tetragonal Sn4AuCo (P4/mmm, #123), (1 0 1) slab, 3.7 Å film
functional: DFT-HSE06
remark: doubtful: it includes the strain energy of another functional's geometry
specific surface energy: 0.59 J m⁻²

Y2Sc3In3N8 (C2/m), Lu substituting for Y, 1 in 4
functional: DFT-r2SCAN
energy of substitution: -0.34 eV

tetragonal MnNb2Ta2 (I4/mmm, #139), tungsten at the tantalum position, 1 in 10
functional: vdW-DF-cx
remark: doubtful: it includes the strain energy of another functional's geometry
energy of substitution: 0.30 eV

Au5Cu (Cmmm), (100) surface, 9.8 Å film
functional: DFT-r2SCAN
specific surface energy: 1.16 J m⁻²

ZrMoN2 (P31m), neutral Mo vacancy (6-fold site), 36-atom cell
functional: DFT-r2SCAN
average displacement of first-nearest-neighbor atoms away from the defect site: 0.114 Å
largest atomic shift in the host crystal: 0.203 Å

Nb, (111) slab, about 11 Å thick, with W for the outermost Nb
functional: rev-vdW-DF2
work function: 5.22 eV

cubic TaH2 (Fm-3m, #225), (1 1 1) slab, 15.6 Å film
functional: DFT-HSE06
calculated bandgap: 0.00 eV

tetragonal Pd5FeSb (P4/mmm, #123)
functional: AM05
near-Fermi-level density of states (DOS, window half-width ≈ 0.4 eV): 0.563 states/eV per atom
highest spin magnetic moment among all atomic sites: 3.342 μB

triclinic Al3Cu3Pt4 (P1, #1), neutral copper vacancy (next to 2 Al, 4 Cu and 5 Pt), 30-atom cell
functional: r2SCAN+SOC
near-Fermi-level density of states (DOS, window half-width ≈ 0.4 eV): 0.393 states/eV per atom

tetragonal GaMnGe (P4/nmm, #129)
functional: DFT-r2SCAN
near-Fermi-level density of states (DOS, window half-width ≈ 0.4 eV): 0.459 states/eV per atom
spin polarization near the Fermi level: -18.26 %
highest spin magnetic moment among all atomic sites: 3.319 μB
lab value: ordered moment 1.66 μB (Cu2Sb type, for Mn, M(I) site)

InGa7Se4S4 (Pm), Bi substituting for Se (site 3 of 4), 1 in 8
functional: MS1
remark: doubtful: it includes the strain energy of another functional's geometry
energy of substitution: 2.32 eV

trigonal Al2WTi3C2 (P3m1, #156), molybdenum at the titanium position (site 2 of 3), 1 in 12
functional: optB86b-vdW
near-Fermi-level density of states (DOS, window half-width ≈ 0.4 eV): 0.435 states/eV per atom

trigonal AlWV (P3m1, #156), (11-20) slab, 8.7 Å film
functional: MS0
remark: doubtful: it includes the strain energy of another functional's geometry
specific surface energy: 2.72 J m⁻²

cubic FeMnTi2 (Fm-3m, #225), (1 1 0) slab, 4.1 Å film
functional: DFT-r2SCAN
remark: doubtful
specific surface energy: 2.01 J m⁻²

4M-YSeF, phosphorus at the selenium position (site 1 of 4), 12.5% P
functional: GAM
remark: doubtful: the moment doesn't fit the electron count, so bands are partly filled on this k-mesh
total spin magnetic moment of the cell: 0.601 μB
highest spin magnetic moment among all atomic sites: 0.202 μB

cubic In2RhIr (Fm-3m, #225)
functional: HISS+SOC
near-Fermi-level density of states (DOS, window half-width ≈ 0.2 eV): 0.376 states/eV per atom
average electron speed at the Fermi level: 4.862 10⁵ m/s

tetragonal InAu12Pd3 (P4/mmm, #123), neutral gold self-interstitial, 32-atom cell, from the pure elements
functional: DFT-r2SCAN
formation energy E_f: 3.32 eV

Si2SSe3 (Cm), Sb substituting for Si, 8.33% Sb
functional: r2SCAN+D3(BJ)
a: 11.61 Å
b-axis lattice constant: 5.841 Å
c lattice constant: 5.566 Å
⟨dNN⟩ (dopant site, 4-fold coordination): 2.595 Å
volumetric strain based on volume per atom: 1.756 %

hexagonal HfBaAs2 (P6_3/mmc, #194), (11-20) slab, 8.0 Å film
functional: DFT-HSE06
calculated bandgap: 0.75 eV

V10Mo (C2/m), (001) surface, 16.8 Å film
functional: DFT-PBEsol
work function: 3.92 eV

rhombohedral Zr3O2 (R-3c, #167)
functional: MACE-MPA-0 (machine-learned potential)
formation energy: -2.15 eV per atom

rhombohedral Ni3PtGeSi3 (R3, #146)
functional: OFR2
near-Fermi-level density of states (DOS, window half-width ≈ 0.4 eV): 0.399 states/eV per atom

tetragonal Ga2S2Se (I4_1md, #109), neutral gallium vacancy, 40-atom cell
functional: HISS
calculated largest spacing between adjacent energy levels near the Fermi level: 2.182 eV
calculated occupied-unoccupied gap: 2.182 eV
total spin magnetic moment of the cell: 1 μB
highest spin magnetic moment among all atomic sites: 0.360 μB

tetragonal ScLiF4 (I4_1/a, #88), (0 0 1) slab, 7.5 Å film
functional: DFT-r2SCAN
ionization potential (IP): 9.68 eV

trigonal RhLi2O2F (P-3m1, #164)
functional: HISS
calculated largest spacing between adjacent energy levels near the Fermi level: 4.800 eV
calculated occupied-unoccupied gap: 4.800 eV

trigonal Pt3Zr2Se10 (P-3m1, #164), chlorine at the selenium position (site 4 of 5), 1 in 30
functional: PET-OMat-S (machine-learned potential)
remark: doubtful: it includes the strain energy of another functional's geometry
energy of substitution: -0.79 eV

tetragonal Zn8Ta (I4/mmm, #139), (1 0 0) slab, 8.2 Å film
functional: DFT-HSE06
calculated bandgap: 0.00 eV

tetragonal Cr2La2CSi2 (I4/mmm, #139)
functional: PBEsol+DMFT
maximum PM-phase persistent d-shell moment: 0.538 μB
largest instantaneous d-shell moment m_inst: 1.968 μB

orthorhombic SnNi2Sb (Pbcm, #57), (1 0 0) slab, 7.9 Å film
functional: r2SCAN+rVV10
remark: doubtful: it includes the strain energy of another functional's geometry
specific surface energy: 1.57 J m⁻²

trigonal W9Nb3S16Cl2Te6 (P3, #143), close pair
functional: r2SCAN+D3(BJ)
near-Fermi-level density of states (DOS, window half-width ≈ 0.4 eV): 0.266 states/eV per atom

orthorhombic NiCo5B2 (Pmn2_1, #31), phosphorus at the boron position (site 2 of 2), 1 in 8
functional: DFT-HSE06
remark: doubtful: the run may have ended in a false, metastable or unconverged electronic or spin state
near-Fermi-level density of states (DOS, window half-width ≈ 0.4 eV): 0.241 states/eV per atom
spin polarization near the Fermi level: -15.07 %
total spin magnetic moment of the cell: 32.02 μB
highest spin magnetic moment among all atomic sites: 1.830 μB

Zr3SiN (Cmcm), Ge substituting for Si, 1 in 6
functional: DFT-PBEsol
near-Fermi-level density of states (DOS, window half-width ≈ 0.4 eV): 0.496 states/eV per atom